{"compound": "bare W(110) slab", "system": "reaction HfCp(NMe2)3 → C11H22HfN3* + H* (by C-H scission; HfCp(NMe2)3 = (cyclopentadienyl)tris(dimethylamido)hafnium) at a full inhibitor layer of trimethoxy(phenyl)silane (bound by SiPh(OMe)3 → SiC9H13O3* + ½ H2; 1.3 per nm²), lateral cell area 1.48 nm², under 10 Pa of gas", "method": "transition-state theory on optB88-vdW//r2SCAN+rVV10", "remark": "not checked against measurements; other bonds change too; with estimated vibrations", "lg(k_rev/s⁻¹), T = 250 °C": 1.2}